Simulation summary

## MgNb2Ni3 (space group P4/mmm)
PBEsol+SOC results
electronic density of states near the Fermi level (within about 0.2 eV): 0.714 states/eV per atom